Within DD-r²SCANH, ZnBeSeTe in Pmm2, no. 25 (+1.5% uniaxial strain along [001]) is found to have a calculated minimum vertical band gap of 2.603 eV. Within rMS-RPBEl, ordered Ta0.5Nb0.5Mo in F-43m, no. 216 is found to have a volume per atom of 16.5 Å^3/atom. Within r2SCAN meta-GGA, NiCo5Ir2Ge4 in Fmm2, no. 42 (remark: doubtful) is found to have a volume per atom of 12.9 Å^3/atom. Within SevenNet-0 (machine-learned potential), Pb2CGe in Fmm2 is found to have a volume per atom of 28.9 Å^3/atom. Within DFT (PBEsol), Yb4Sb2O in I4/mmm (on the lattice of Eu4Sb2O) (remark: without LO-TO splitting) is found to have an ω_max(Γ) of 263 cm^-1. tetragonal GeP was studied in MS-B86bl, where its electronic density of states near the Fermi level (within about 0.2 eV) equals 0.202 states/eV per atom and its mean magnitude of the group velocity on the Fermi surface equals 15.08 10⁵ m/s. Within MS2, MoW2 in Cmmm, no. 65 is found to have an electronic density of states near the Fermi level (within about 0.2 eV) of 0.480 states/eV per atom. Within r2SCAN meta-GGA, HgCd3STe3 in P3m1, no. 156 is found to have a volume per atom of 32.7 Å^3/atom. ordered PbS0.75Se0.25 in Pmmn, no. 59 was studied in DFT (PBEsol), where its crystal density equals 6.542 g cm⁻³, its average nearest-neighbor distance equals 2.792 Å, its unit-cell edge length a equals 5.985 Å, its length of lattice vector b equals 9.274 Å, its cell parameter along the c axis equals 9.182 Å and its average distance from the Pb site to its 4 nearest neighbors equals 2.906 Å. Within r²SCAN-L, Cu2GeS2Te in Imm2, no. 44 (+1% uniaxial strain along [010]) is found to have a strain energy of -0.907 meV/atom and a uniaxial normal stress (compression negative) of 0.840 GPa. Within SevenNet-0 (machine-learned potential), TaSi2 in Fddd, no. 70 (+2.25% shear strain between [100] and [001]) is found to have a strain energy of 1.404 meV/atom and a shear stress σs of 1.350 GPa. In3Pd2 in P-3m1, no. 164 was studied in optB88-vdW, where its electronic density of states near the Fermi level (within about 0.2 eV) equals 0.328 states/eV per atom. Ga5PAs3Sb in R3m was studied in GFN1-xTB (tight binding), where its lowest optical-branch frequency at the BZ center (negative for an imaginary mode) equals 24.57 cm^-1. Within PET-OMAD-S (machine-learned potential), Pb3Sn3S2Se4 in P-3m1 (+2.25% uniaxial strain along [1-100]) is found to have a strain energy of 1.666 meV/atom and a uniaxial normal stress (compression negative) of 0.919 GPa. Within rVV10, TiZrS4Br4 in C2, no. 5 is found to have a calculated band-gap energy of 0.99 eV. Sn3Pt4Ti4Si in Amm2, no. 38 was studied in DFT (PBEsol), where its speed of sound (shear waves, polycrystal) equals 2.523 km s⁻¹ and its Debye temperature from elastic constants equals 316.8 K. HgPb3Te4 in R3m, no. 160 (on the lattice of Cd3HgTe4) was studied in DFT-LDA (remark: doubtful), where its electronic density of states near the Fermi level (within about 0.2 eV) equals 0.291 states/eV per atom. Within SevenNet-l3i5+D3(BJ) (machine-learned potential), Cd6S2Te3Se in P1, no. 1 (remark: without LO-TO splitting) is found to have an ω_max(Γ) of 262 cm^-1. A15 PtTa3 was studied in HSE06 hybrid DFT, where its electronic density of states near the Fermi level (within about 0.2 eV) equals 0.883 states/eV per atom, its VRH shear modulus G equals 116.4 GPa, its isotropic Young's modulus in the Voigt–Reuss–Hill (VRH) scheme equals 301.3 GPa, its elastic stiffness constant C11 equals 480.8 GPa, its elastic stiffness constant C12 equals 126.4 GPa and its elastic stiffness constant C44 equals 87.30 GPa. Within M05, ordered MgS0.5Se0.5 in P-4m2, no. 115 (+1.5% biaxial strain in the (100) plane, other dimensions held) is found to have a calculated minimum vertical band gap of 5.127 eV. InHg2AgTe4 in I-42m, no. 121 was studied in DFT (PBEsol), where its lowest optical-branch frequency at the BZ center (negative for an imaginary mode) equals 25.21 cm^-1, its directionally averaged lattice thermal conductivity κL at 300 K equals 1.563 W m-1 K-1, its phonon thermal conductivity κph in the plane normal to c at 300 K equals 1.639 W m-1 K-1, its c-axis lattice thermal conductivity at 300 K equals 1.411 W m-1 K-1 and its mean κ_lat of the monoisotopic crystal at T = 300 K equals 1.567 W m-1 K-1. inverse spinel SnMg2O4 in Imma, no. 74 was studied in DFT (PBEsol), where its calculated minimum vertical band gap equals 2.660 eV. Within HSE06 hybrid DFT, ordered Ba0.5Ca0.5F in R-3m, no. 166 (+0.8% uniaxial strain along [11-20]) is found to have a calculated band-gap energy of 0.00 eV. ZnIn2Ba3 in P4/mmm, no. 123 was studied in r2SCAN meta-GGA (remark: doubtful), where its electronic density of states near the Fermi level (within about 0.2 eV) equals 0.830 states/eV per atom. Within r2SCAN meta-GGA, Ir3Zn in P-6m2 (on the lattice of Co3Zn) is found to have an electronic density of states near the Fermi level (within about 0.2 eV) of 0.641 states/eV per atom and a mean magnitude of the group velocity on the Fermi surface of 5.532 10⁵ m/s. Within PET-OMat-S (machine-learned potential), TiW4NbC6 in P-6m2, no. 187 is found to have an elastic stiffness constant C44 of 154.4 GPa, a ν_VRH of 0.247, a longitudinal sound velocity vl (polycrystalline) of 6.948 km s⁻¹, a speed of sound (shear waves, polycrystal) of 4.026 km s⁻¹ and a Debye temperature from elastic constants of 602.6 K. Within mBJ, Hf2GeSiO8 in Cmm2 (on the lattice of Hf2SnSiO8) is found to have a calculated band-gap energy of 4.26 eV. SnAl2PbO6 in Amm2, no. 38 was studied in OFR2, where its ΔHf equals -2.12 eV/atom. Within r²SCAN+D3(BJ), In2SnS in I-42d is found to have a ΔHf of -0.32 eV/atom. MgAg2SiS3Se in Cm, no. 8 was studied in DFT (PBEsol), where its volume per atom equals 21.9 Å^3/atom. Within EAM (force field), Cu6NiPt in P4/mmm, no. 123 (remark: without LO-TO splitting) is found to have an ω_max(Γ) of 287 cm^-1. Within DFT-LDA, SnAs2Se2Te2 in R3m, no. 160 (on the lattice of SnSb2Se2Te2) is found to have a calculated band-gap energy of 0.00 eV.